Calculated properties

We ran r2SCAN on r2SCAN+rVV10 geometries on a surface Co atom (bonded to 9 Co, and to O of the adsorbate; 0.1 Å above the adsorbate-free surface's top heavy atom; one of 2 alike) beside the adsorbed product of the step OH* → O* + H* (earlier: OH is adsorbed alone) on bare Co(0001) (coverage 1.19 per nm²) (remark: the product may have lower forms) and found that its Bader charge of Co (ground state) is 0.25 e, its Bader charge of Co (with the core hole, counting its charge) is 0.10 e, its local spin moment of Co (ground state) is 1.88 μB and its local spin moment of Co (with the core hole) is 0.56 μB.